First-principles data

## gaseous Ga(acac)2, name: bis(acetylacetonato)gallium
ωB97M-V//ωB97X-D3(BJ) results
energy of the relaxed cation relative to the cation at the neutral geometry: -0.45 eV
energy change on anion relaxation after vertical electron attachment (with structural rearrangement): -1.30 eV